Relaxed structures from a DFT study of an O vacancy near the interface of SiO2 on the polar faces of Al0.25Ga0.75N

They can include metastable forms and reference structures, such as a clean host or a free molecule. Learned potentials proposed many of the starting structures, and made any amorphous part.

A reaction's end (Al20Ga59H8N75O72Si33, charge +2), relaxed in r2SCAN:
267
Lattice="11.4786 0 0 -0.4415 11.4701 0 0.8757 -0.6175 24.9292" pbc="T T T"
N 8.497 7.158 0.495
N 2.302 8.82 0.453
N 4.628 11.047 0.587
N 9.408 4.138 0.691
N 3.299 5.698 0.725
N 0.165 6.428 0.713
N 5.424 7.916 0.689
N 6.245 4.875 0.755
N 1.883 0.397 0.872
N 10.377 1.116 0.94
N 7.23 1.887 0.877
N 1.037 3.375 0.858
N 10.756 9.546 0.853
N 7.787 10.312 0.852
N 4.138 2.678 0.959
Ga 10.296 7.694 1.232
Ga 4.097 9.284 1.212
Ga 3.748 0.829 1.306
Ga 11.158 4.681 1.342
Ga 8.036 5.387 1.254
Ga 1.926 7.013 1.268
Ga 7.222 8.5 1.304
Al 1.055 10.047 1.281
Ga 6.794 0.068 1.352
Ga 9.018 2.375 1.411
Ga 2.79 3.956 1.427
Al 5.024 6.157 1.377
Al 9.489 10.838 1.442
Al 0.597 1.637 1.464
Ga 5.914 3.151 1.504
N 10.281 7.701 3.22
N 4.112 9.207 3.225
N 1.107 9.963 3.208
N 6.781 0.069 3.313
N 3.731 0.834 3.289
N 0.63 1.624 3.334
N 11.175 4.669 3.296
N 8.042 5.428 3.252
N 5.013 6.199 3.284
N 1.979 6.992 3.264
N 7.167 8.465 3.262
N 9.451 10.776 3.322
N 8.981 2.385 3.364
N 5.915 3.185 3.423
N 2.814 3.976 3.369
Ga 1.957 0.307 3.871
Ga 10.329 1.104 3.933
Ga 4.126 2.631 3.94
Ga 1.038 3.416 3.945
Ga 9.398 4.19 3.927
Al 6.325 4.957 3.917
Al 3.269 5.728 3.905
Ga 0.172 6.461 3.869
Ga 8.521 7.201 3.886
Al 5.43 7.969 3.858
Al 2.389 8.738 3.877
Ga 10.788 9.48 3.86
Ga 7.668 10.253 3.912
Ga 4.577 10.999 3.909
Ga 7.216 1.854 3.968
N 1.947 0.317 5.83
N 6.333 4.951 5.824
N 3.241 5.731 5.819
N 5.423 8.003 5.781
N 2.413 8.712 5.817
N 10.78 9.487 5.823
N 10.324 1.089 5.886
N 7.201 1.818 5.919
N 4.121 2.623 5.893
N 1.003 3.42 5.888
N 9.449 4.189 5.891
N 0.194 6.425 5.86
N 8.531 7.22 5.852
N 7.632 10.285 5.886
N 4.605 10.984 5.889
Ga 2.791 3.934 6.447
Al 11.194 4.672 6.449
Al 1.935 6.956 6.417
Ga 10.31 7.712 6.446
Al 4.151 9.231 6.441
Ga 1.067 10.005 6.435
Ga 9.439 10.754 6.444
Al 6.769 0.062 6.469
Ga 3.709 0.814 6.471
Ga 0.628 1.599 6.459
Ga 8.987 2.376 6.457
Ga 5.901 3.166 6.476
Ga 8.085 5.441 6.51
Ga 5.018 6.225 6.49
Ga 7.183 8.478 6.481
N 1.939 6.927 8.336
N 6.764 0.079 8.38
N 3.682 0.851 8.448
N 0.66 1.548 8.425
N 8.985 2.359 8.411
N 5.869 3.201 8.449
N 2.82 3.887 8.397
N 11.196 4.636 8.352
N 10.283 7.73 8.412
N 4.193 9.204 8.369
N 1.08 10.061 8.414
N 9.45 10.739 8.415
N 8.044 5.417 8.485
N 5.071 6.218 8.502
N 7.142 8.448 8.462
Ga 10.334 1.079 8.942
Al 4.122 2.644 8.936
Ga 0.131 6.432 8.934
Ga 2.396 8.731 8.898
Al 1.963 0.33 9.03
Ga 7.191 1.877 8.991
Ga 1.052 3.36 9.028
Ga 9.429 4.157 8.998
Ga 3.292 5.65 9.022
Ga 10.807 9.486 9.034
Ga 7.646 10.246 8.973
Ga 4.572 11.008 9.02
Al 6.323 4.924 9.127
Ga 8.518 7.216 9.101
Al 5.432 7.976 9.142
N 4.093 2.685 10.786
N 2.377 8.653 10.838
N 10.31 1.094 10.92
N 0.167 6.449 10.88
N 7.68 10.256 10.909
N 1.982 0.344 10.99
N 7.252 1.884 10.977
N 1.009 3.266 10.991
N 9.453 4.078 10.957
N 3.222 5.683 11.026
N 4.555 10.99 11.048
N 6.321 4.9 11.105
N 8.537 7.212 11.064
N 5.354 8.051 11.148
N 10.851 9.523 11.065
Al 1.9 6.921 11.151
Al 9.005 2.335 11.347
Ga 9.443 10.756 11.353
Ga 3.789 0.949 11.455
Ga 11.242 4.641 11.502
Ga 6.803 0.08 11.557
Al 0.585 1.505 11.569
Ga 5.814 3.061 11.587
Al 3.949 9.294 11.644
Ga 1.2 10.003 11.581
Ga 2.77 3.86 11.66
Ga 8.147 5.385 11.65
Ga 10.339 7.702 11.727
Ga 7.214 8.514 11.703
Ga 4.984 6.196 11.806
O 5.129 2.004 13.063
O 2.602 9.748 13.078
O 11.75 0.93 13.209
H 2.8 3.748 13.181
O 7.176 0.083 13.311
O 11.407 5.026 13.287
H 10.517 7.757 13.254
H 9.442 1.908 13.416
O 8.689 5.16 13.389
O 7.495 8.949 13.465
O 5.042 6.074 13.643
O 9.146 10.96 14.045
Si 10.414 0.9 14.088
Si 10.091 5.252 14.136
Si 7.524 10.415 14.12
O 3.376 7.8 14.604
Si 5.226 2.327 14.656
Si 2.991 9.36 14.656
O 6.357 3.528 14.769
O 4.314 10.262 14.804
Si 4.184 6.437 14.958
O 10.12 3.834 15.131
O 3.756 2.774 15.17
O 3.02 5.317 15.216
O 10.137 6.445 15.224
O 5.696 1.116 15.606
O 10.763 1.425 15.583
H 9.228 3.591 15.598
O 6.822 10.445 15.588
O 1.19 3.355 15.653
Si 2.752 3.849 15.824
O 7.702 5.728 15.832
O 1.904 9.575 15.824
Si 5.309 10.987 15.858
Si 7.031 4.249 16.044
Si 11.206 2.91 16.068
Si 8.941 6.734 16.276
O 5.043 6.635 16.358
O 8.707 8.336 16.424
O 8.235 3.248 16.59
O 10.968 9.724 16.636
O 5.929 4.349 17.202
Si 1.002 9.428 17.182
Si 9.512 9.461 17.306
O 4.737 10.602 17.308
O 2.975 3.879 17.394
O 8.647 10.817 17.527
O 10.623 3.161 17.553
Si 5.547 5.854 17.721
O 9.414 6.223 17.731
O 1.068 7.959 17.905
Si 9.05 3.068 18.052
O 1.474 10.562 18.255
O 6.889 6.375 18.506
O 8.784 1.652 18.709
Si 3.103 4.659 18.791
O 4.352 5.702 18.772
O 9.838 8.96 18.811
Si 5.323 -0.438 18.872
Si 8.448 0.075 18.852
Si 8.389 5.86 18.939
O 6.88 -0.087 19.017
O 8.52 4.229 19.033
O 1.787 5.572 19.003
O 4.486 0.933 19.116
Si 1.362 7.111 19.292
Si 1.695 -0.35 19.784
O 3.382 3.459 19.813
O 4.438 9.753 19.776
O 2.095 1.206 19.971
O 2.595 7.852 20.014
Si 3.581 1.879 20.099
Si 9.924 9.892 20.155
O 8.656 10.884 20.176
O 11.191 10.881 20.161
O 8.886 6.539 20.294
O 11.542 6.969 20.264
Si 3.273 9.134 20.734
O 2.154 10.301 20.841
Si 10.163 7.182 21.075
O 9.963 8.775 21.301
O 4.344 1.907 21.513
O 5.802 -0.255 22.067
O 3.655 8.666 22.242
Si 5.255 1.153 22.598
O 10.103 6.484 22.558
O 5.362 4.178 23.231
O 1.573 7.294 23.233
O 6.15 8.627 23.156
O 11.477 4.281 23.281
O 2.761 4.678 23.345
O 6.453 1.925 23.379
O 10.21 1.905 23.381
O 8.79 4.101 23.386
O 7.4 6.242 23.395
O 1.556 0.863 23.499
O 4.677 6.599 23.543
Ga 6.026 10.367 23.515
O 8.213 -0.573 23.565
O 8.731 8.317 23.585
Si 2.712 8.364 23.554
O 10.348 10.334 23.626
O 4.14 0.63 23.733
Ga 7.028 3.706 23.733
Ga 1.204 5.557 23.685
Si 8.955 6.73 23.686
O 2.009 9.843 23.682
Si 10.217 3.45 23.799
Si 4.211 5.059 23.849
Si 6.15 7.225 23.837
Ga 11.289 0.579 23.886
Si 2.723 -0.073 24.038
Si 8.872 9.847 24.007
H 8.069 1.242 24.78
H 1.942 2.744 24.761
H 11.576 9.025 24.761
H 5.11 2.106 24.875

A reaction's end (Al20Ga59H8N75O72Si33, charge +2), relaxed in r2SCAN:
267
Lattice="11.4786 0 0 -0.4415 11.4701 0 0.8757 -0.6175 24.9292" pbc="T T T"
N 8.49 7.165 0.497
N 2.295 8.828 0.453
N 4.623 11.053 0.589
N 9.399 4.143 0.698
N 3.292 5.707 0.724
N 0.157 6.435 0.714
N 5.418 7.923 0.687
N 6.238 4.882 0.76
N 1.873 0.404 0.879
N 10.369 1.123 0.946
N 7.223 1.893 0.885
N 1.028 3.382 0.863
N 10.748 9.554 0.857
N 7.782 10.316 0.855
N 4.13 2.687 0.961
Ga 10.289 7.702 1.228
Ga 4.091 9.29 1.208
Ga 3.741 0.837 1.298
Ga 11.149 4.689 1.342
Ga 8.028 5.394 1.253
Ga 1.919 7.022 1.263
Ga 7.214 8.506 1.3
Al 1.048 10.054 1.281
Ga 6.788 0.074 1.352
Ga 9.011 2.381 1.416
Ga 2.783 3.965 1.423
Al 5.016 6.165 1.373
Al 9.481 10.846 1.446
Al 0.588 1.643 1.468
Ga 5.907 3.158 1.507
N 10.273 7.713 3.218
N 4.103 9.217 3.224
N 1.098 9.973 3.21
N 6.772 0.081 3.319
N 3.722 0.844 3.286
N 0.619 1.631 3.342
N 11.164 4.679 3.3
N 8.034 5.436 3.256
N 5.003 6.21 3.281
N 1.971 7.002 3.262
N 7.156 8.475 3.26
N 9.443 10.789 3.33
N 8.972 2.394 3.374
N 5.906 3.192 3.429
N 2.805 3.986 3.366
Ga 1.95 0.316 3.869
Ga 10.319 1.116 3.943
Ga 4.113 2.639 3.938
Ga 1.031 3.426 3.94
Ga 9.388 4.198 3.931
Al 6.313 4.968 3.912
Al 3.26 5.737 3.901
Ga 0.164 6.474 3.861
Ga 8.512 7.214 3.877
Al 5.419 7.979 3.856
Al 2.382 8.749 3.875
Ga 10.782 9.491 3.859
Ga 7.658 10.261 3.909
Ga 4.564 11.009 3.905
Ga 7.208 1.864 3.974
N 1.941 0.328 5.83
N 6.316 4.967 5.817
N 3.23 5.742 5.815
N 8.521 7.237 5.841
N 5.409 8.017 5.781
N 2.404 8.727 5.817
N 10.774 9.501 5.825
N 10.311 1.105 5.911
N 7.192 1.833 5.938
N 4.105 2.632 5.894
N 0.996 3.431 5.883
N 9.437 4.198 5.908
N 0.185 6.441 5.85
N 7.621 10.295 5.886
N 4.589 10.997 5.885
Ga 2.78 3.948 6.45
Al 11.193 4.689 6.435
Al 1.927 6.971 6.409
Ga 10.3 7.723 6.437
Al 4.14 9.246 6.445
Ga 1.062 10.02 6.441
Ga 9.426 10.758 6.439
Al 6.751 0.067 6.458
Ga 3.699 0.824 6.482
Ga 0.631 1.613 6.454
Ga 8.974 2.391 6.482
Ga 5.878 3.186 6.466
Ga 8.065 5.465 6.492
Ga 5.002 6.24 6.491
Ga 7.17 8.486 6.477
N 11.206 4.66 8.331
N 1.935 6.946 8.322
N 6.736 0.078 8.364
N 0.667 1.562 8.421
N 5.839 3.226 8.437
N 2.804 3.903 8.401
N 10.27 7.742 8.399
N 4.184 9.222 8.377
N 1.075 10.081 8.425
N 9.435 10.743 8.419
N 3.674 0.863 8.467
N 8.967 2.376 8.494
N 8.018 5.452 8.459
N 5.054 6.232 8.503
N 7.127 8.458 8.458
Ga 10.361 1.072 8.905
Ga 9.432 4.243 8.943
Ga 0.133 6.46 8.926
Ga 2.389 8.74 8.901
Ga 7.114 1.873 8.951
Al 4.1 2.662 8.951
Ga 1.04 3.376 9.038
Ga 3.275 5.668 9.029
Ga 10.806 9.486 9.027
Ga 7.618 10.255 8.96
Ga 4.558 11.017 9.05
Al 1.96 0.348 9.063
Al 6.31 4.943 9.127
Ga 8.508 7.237 9.106
Al 5.418 7.987 9.146
N 4.077 2.704 10.799
N 2.372 8.665 10.839
N 10.296 1.119 10.91
N 7.208 1.889 10.934
N 9.448 4.142 10.885
N 0.157 6.484 10.858
N 7.654 10.27 10.894
N 1.963 0.373 11.046
Al 8.968 2.392 10.952
N 0.984 3.274 10.999
N 3.205 5.697 11.032
N 6.321 4.912 11.099
N 8.53 7.23 11.067
N 10.84 9.543 11.053
N 4.562 11.006 11.093
Al 1.884 6.936 11.18
N 5.346 8.06 11.152
Ga 9.424 10.775 11.259
Ga 3.8 0.978 11.521
Ga 11.223 4.674 11.489
Ga 6.821 0.107 11.606
Al 0.54 1.528 11.61
Ga 5.805 3.081 11.584
Ga 1.193 10.009 11.581
Ga 2.746 3.876 11.672
Ga 8.15 5.397 11.676
Ga 10.331 7.712 11.75
Ga 7.207 8.525 11.697
Al 3.941 9.3 11.659
Ga 4.978 6.2 11.809
O 5.141 1.945 13.045
O 2.582 9.732 13.085
H 2.783 3.742 13.19
O 11.433 5.106 13.231
O 7.452 0.152 13.312
O 11.6 0.923 13.258
H 10.522 7.827 13.27
O 8.734 5.12 13.369
O 7.503 8.966 13.456
O 5.056 6.05 13.635
H 8.919 1.539 13.841
H 9.343 2.143 14.099
Si 10.133 5.105 14.163
Si 7.563 10.383 14.191
Si 10.596 0.639 14.437
O 9.203 10.839 14.378
Si 5.247 2.306 14.648
O 3.394 7.774 14.584
O 6.428 3.445 14.738
Si 2.985 9.324 14.658
O 4.299 10.241 14.799
O 10.208 3.68 14.982
Si 4.216 6.417 14.965
O 3.778 2.774 15.132
O 3.058 5.304 15.246
O 10.204 6.322 15.241
O 5.679 1.075 15.588
O 6.771 10.4 15.597
O 1.224 3.351 15.699
O 10.935 1.354 15.797
Si 2.776 3.829 15.841
O 1.903 9.546 15.823
O 7.788 5.607 15.858
Si 5.27 10.96 15.879
Si 11.186 2.984 16.068
Si 7.132 4.114 16.051
O 5.096 6.646 16.341
Si 9.017 6.62 16.291
O 8.762 8.236 16.416
O 10.976 9.703 16.623
O 8.17 3.05 16.691
O 5.935 4.315 17.12
Si 1.006 9.407 17.189
Si 9.524 9.384 17.3
O 4.702 10.593 17.329
O 3.05 3.827 17.404
O 8.637 10.729 17.52
O 10.626 3.241 17.559
Si 5.606 5.809 17.675
O 9.48 6.167 17.769
O 1.081 7.945 17.916
Si 9.069 3.011 18.056
O 1.472 10.555 18.248
O 6.94 6.316 18.484
O 4.412 5.677 18.741
Si 8.481 0.034 18.847
O 8.94 1.578 18.756
Si 3.157 4.645 18.779
O 9.891 8.908 18.804
Si 5.339 -0.429 18.887
Si 8.429 5.79 18.948
O 6.898 -0.06 18.979
O 1.842 5.564 18.977
O 4.503 0.938 19.141
O 8.535 4.166 19.065
Si 1.392 7.087 19.293
Si 1.69 -0.352 19.776
O 3.399 3.463 19.836
O 4.462 9.764 19.8
O 2.096 1.202 19.965
O 2.617 7.846 20.016
Si 3.579 1.881 20.108
Si 9.943 9.845 20.146
O 8.636 10.782 20.168
O 11.184 10.871 20.153
O 8.913 6.491 20.305
O 11.581 6.917 20.277
Si 3.28 9.137 20.733
O 2.151 10.295 20.831
Si 10.192 7.139 21.071
O 10.01 8.736 21.298
O 4.316 1.903 21.539
O 5.805 -0.244 22.07
O 3.651 8.681 22.252
Si 5.246 1.156 22.607
O 10.118 6.471 22.574
O 5.358 4.185 23.233
O 1.566 7.299 23.237
O 6.154 8.633 23.156
O 11.481 4.267 23.295
O 2.755 4.686 23.347
O 6.441 1.93 23.394
O 10.193 1.903 23.395
O 8.784 4.105 23.395
O 7.401 6.247 23.397
O 1.552 0.875 23.508
O 4.675 6.606 23.541
Ga 6.025 10.372 23.512
O 8.211 -0.566 23.574
O 8.737 8.322 23.582
Si 2.701 8.373 23.554
O 10.347 10.338 23.63
O 4.14 0.618 23.748
Ga 7.022 3.711 23.732
Ga 1.195 5.561 23.68
Si 8.958 6.734 23.682
O 1.99 9.848 23.689
Si 10.21 3.45 23.805
Si 4.206 5.068 23.845
Si 6.15 7.23 23.833
Ga 11.284 0.585 23.887
Si 2.714 -0.069 24.043
Si 8.871 9.851 24.007
H 8.064 1.251 24.787
H 1.929 2.748 24.766
H 11.566 9.037 24.765
H 5.111 2.117 24.877

A reaction's end (Al20Ga59H8N75O72Si33, charge +2), relaxed in HSE06:
267
Lattice="11.4786 0 0 -0.4415 11.4701 0 0.8757 -0.6175 24.9292" pbc="T T T"
N 8.498 7.164 0.498
N 2.307 8.821 0.461
N 4.628 11.05 0.601
N 9.409 4.142 0.698
N 3.301 5.699 0.729
N 0.169 6.429 0.721
N 5.426 7.919 0.698
N 6.245 4.877 0.76
N 1.887 0.398 0.885
N 7.23 1.889 0.889
N 1.039 3.376 0.868
N 10.759 9.547 0.861
N 7.786 10.31 0.868
N 10.375 1.121 0.951
N 4.139 2.677 0.968
Ga 10.299 7.695 1.236
Ga 4.099 9.285 1.218
Ga 3.75 0.831 1.318
Ga 11.16 4.682 1.347
Ga 8.034 5.392 1.253
Ga 1.93 7.015 1.272
Ga 7.222 8.498 1.31
Al 1.058 10.047 1.284
Ga 6.795 0.07 1.361
Ga 9.017 2.38 1.418
Ga 2.793 3.957 1.43
Al 5.024 6.158 1.379
Al 9.492 10.84 1.445
Al 0.597 1.637 1.47
Ga 5.913 3.154 1.51
N 10.28 7.699 3.222
N 4.112 9.207 3.228
N 1.107 9.961 3.212
N 6.779 0.069 3.319
N 3.731 0.834 3.297
N 0.63 1.623 3.339
N 11.173 4.67 3.3
N 8.041 5.428 3.251
N 5.011 6.198 3.285
N 1.978 6.991 3.265
N 7.165 8.464 3.264
N 9.45 10.775 3.325
N 8.979 2.387 3.369
N 5.914 3.185 3.427
N 2.813 3.977 3.371
Ga 1.956 0.305 3.869
Ga 10.327 1.103 3.929
Ga 4.125 2.633 3.942
Ga 1.036 3.418 3.942
Ga 9.396 4.191 3.927
Al 6.325 4.957 3.916
Al 3.268 5.728 3.905
Ga 0.172 6.461 3.869
Ga 8.518 7.2 3.886
Al 5.428 7.968 3.857
Al 2.391 8.735 3.877
Ga 10.787 9.478 3.856
Ga 7.665 10.252 3.909
Ga 4.576 10.998 3.911
Ga 7.215 1.854 3.969
N 1.944 0.314 5.828
N 6.33 4.95 5.821
N 3.239 5.728 5.818
N 8.527 7.218 5.849
N 5.421 8 5.777
N 2.41 8.708 5.815
N 10.776 9.483 5.818
N 10.32 1.086 5.883
N 7.198 1.817 5.919
N 4.117 2.621 5.893
N 1.001 3.418 5.884
N 9.445 4.188 5.89
N 0.191 6.424 5.858
N 7.63 10.282 5.882
N 4.6 10.982 5.887
Ga 0.625 1.597 6.449
Ga 2.787 3.932 6.441
Al 11.191 4.669 6.442
Al 1.933 6.952 6.412
Ga 10.306 7.709 6.441
Al 4.149 9.226 6.432
Ga 1.063 10.001 6.426
Ga 9.436 10.751 6.436
Al 6.767 0.059 6.461
Ga 3.705 0.812 6.466
Ga 8.985 2.374 6.452
Ga 5.896 3.166 6.469
Ga 8.081 5.44 6.503
Ga 5.015 6.223 6.483
Ga 7.178 8.476 6.475
N 11.192 4.63 8.342
N 1.936 6.922 8.334
N 6.759 0.075 8.369
N 3.676 0.846 8.444
N 0.653 1.545 8.413
N 8.98 2.356 8.409
N 5.863 3.2 8.44
N 2.815 3.884 8.389
N 10.277 7.725 8.404
N 4.189 9.198 8.357
N 1.072 10.052 8.401
N 9.445 10.733 8.406
N 8.038 5.414 8.476
N 5.068 6.214 8.491
N 7.137 8.445 8.453
Ga 10.33 1.072 8.927
Al 4.118 2.643 8.925
Ga 0.124 6.426 8.919
Ga 2.393 8.728 8.882
Al 1.951 0.322 9.008
Ga 7.182 1.874 8.974
Ga 1.047 3.355 9.017
Ga 9.424 4.157 8.984
Ga 3.292 5.645 9.011
Ga 10.8 9.48 9.025
Ga 7.641 10.243 8.96
Ga 4.57 10.998 9
Al 6.319 4.922 9.121
Ga 8.51 7.212 9.092
Al 5.428 7.971 9.132
N 4.088 2.675 10.777
N 2.369 8.649 10.82
N 10.301 1.088 10.902
N 9.447 4.079 10.942
N 0.163 6.441 10.863
N 7.675 10.256 10.894
N 1.965 0.33 10.966
N 7.244 1.881 10.953
N 1.001 3.262 10.977
N 3.219 5.678 11.01
N 4.547 10.982 11.027
N 6.315 4.899 11.097
Al 1.895 6.914 11.115
N 8.528 7.209 11.052
N 5.349 8.048 11.135
N 10.842 9.518 11.054
Al 8.997 2.334 11.294
Ga 9.436 10.753 11.345
Ga 3.765 0.929 11.382
Ga 6.796 0.08 11.535
Al 0.574 1.5 11.545
Ga 11.236 4.636 11.494
Ga 5.812 3.06 11.579
Ga 2.763 3.854 11.644
Ga 8.141 5.383 11.643
Al 3.941 9.286 11.629
Ga 1.192 9.991 11.56
Ga 10.333 7.693 11.708
Ga 7.208 8.516 11.687
Ga 4.976 6.195 11.796
O 5.163 2.06 13.069
O 2.62 9.706 13.069
O 11.746 0.917 13.18
H 2.793 3.746 13.17
H 10.513 7.738 13.24
O 7.158 0.081 13.287
O 11.393 5.026 13.276
H 9.452 1.924 13.406
O 8.689 5.165 13.38
O 7.494 8.961 13.443
O 5.024 6.097 13.634
O 9.134 10.976 14.004
Si 10.412 0.909 14.06
Si 10.085 5.257 14.132
Si 7.515 10.425 14.094
Si 5.238 2.351 14.659
O 3.397 7.81 14.667
Si 2.991 9.359 14.664
O 6.362 3.548 14.807
O 4.288 10.29 14.825
Si 4.192 6.434 14.969
O 10.128 3.842 15.135
O 3.764 2.782 15.171
O 3.024 5.317 15.209
O 10.129 6.447 15.22
O 5.703 1.129 15.596
O 10.777 1.428 15.551
H 9.249 3.603 15.608
O 6.818 10.455 15.561
O 1.2 3.351 15.655
Si 2.758 3.853 15.822
O 1.878 9.576 15.807
O 7.712 5.72 15.853
Si 5.312 11.004 15.853
Si 11.217 2.905 16.056
Si 7.048 4.244 16.08
Si 8.946 6.73 16.286
O 5.062 6.592 16.367
O 8.705 8.328 16.441
O 8.258 3.247 16.605
O 10.954 9.721 16.645
Si 0.993 9.431 17.175
O 5.963 4.331 17.252
Si 9.502 9.456 17.319
O 4.777 10.622 17.316
O 2.983 3.895 17.39
O 10.64 3.138 17.546
O 8.629 10.804 17.544
Si 5.564 5.837 17.742
O 9.425 6.219 17.736
O 1.07 7.968 17.91
Si 9.074 3.059 18.058
O 1.466 10.569 18.24
O 6.905 6.364 18.526
O 8.802 1.646 18.717
Si 3.108 4.661 18.793
O 4.364 5.695 18.787
O 9.835 8.962 18.82
Si 5.337 -0.429 18.881
Si 8.453 0.075 18.87
Si 8.407 5.85 18.947
O 8.557 4.223 19.042
O 1.796 5.578 19.001
O 6.888 -0.073 19.058
O 4.494 0.936 19.12
Si 1.37 7.116 19.29
Si 1.697 -0.352 19.77
O 3.375 3.453 19.808
O 4.443 9.762 19.779
O 2.102 1.199 19.967
O 2.609 7.85 20.004
Si 3.583 1.878 20.097
Si 9.931 9.894 20.158
O 8.668 10.887 20.189
O 11.196 10.882 20.154
O 8.906 6.534 20.296
O 11.557 6.974 20.272
Si 3.276 9.133 20.727
O 2.15 10.289 20.82
Si 10.175 7.185 21.077
O 9.976 8.778 21.302
O 4.341 1.908 21.513
O 5.804 -0.24 22.093
O 3.647 8.667 22.238
Si 5.247 1.165 22.607
O 10.1 6.497 22.563
O 5.377 4.217 23.224
O 6.144 8.634 23.178
O 11.474 4.295 23.294
O 1.585 7.295 23.252
O 6.431 1.947 23.391
O 10.221 1.917 23.391
O 8.791 4.107 23.4
O 2.772 4.684 23.355
O 7.402 6.254 23.405
O 1.555 0.858 23.527
Ga 6.029 10.375 23.529
O 8.214 -0.568 23.594
O 4.672 6.617 23.562
O 8.726 8.326 23.594
Si 2.723 8.364 23.561
O 4.133 0.641 23.741
Ga 7.028 3.718 23.736
Ga 1.215 5.558 23.694
Si 8.955 6.741 23.691
O 2.026 9.845 23.698
O 10.344 10.337 23.658
Si 10.219 3.46 23.808
Si 6.152 7.232 23.85
Ga 11.287 0.584 23.897
Si 4.218 5.073 23.854
Si 8.87 9.849 24.028
Si 2.727 -0.072 24.054
H 8.069 1.242 24.794
H 1.942 2.734 24.774
H 11.58 9.033 24.771
H 5.116 2.096 24.885
